Computed values

Cu8ZrSi3S12 (P1) by B3LYP -> enthalpy of formation -0.69 eV/atom
Fe3CoB4 (Pm) by r²SCAN -> enthalpy of formation -0.24 eV/atom
RuSn2 (I4/mcm) by r²SCAN -> enthalpy of formation -0.09 eV/atom
LuYO3 (P63/mmc) by r2SCAN0 -> enthalpy of formation -3.83 eV/atom
Sc3SiN (P4/mbm) by r²SCAN -> enthalpy of formation -1.25 eV/atom
Na2LaCu2Te4 (C2/m), nonmagnetic calculation by r2SCAN+rVV10 -> enthalpy of formation -0.89 eV/atom
CaZr4S8 (R-3m) by r2SCAN+rVV10 -> enthalpy of formation -1.94 eV/atom
La2AlS (Cmcm) by r²SCAN -> enthalpy of formation -1.39 eV/atom
ReOs (Pmma), no spin by r²SCAN -> enthalpy of formation -0.10 eV/atom
RhCu4 (I4/m) by r²SCAN -> enthalpy of formation 0.02 eV/atom
PbMg7Hg8O16 (C2/m) by r2SCANh -> enthalpy of formation -1.53 eV/atom
HfZr2C2 (C2/m) by GGA-PBEsol -> enthalpy of formation -0.84 eV/atom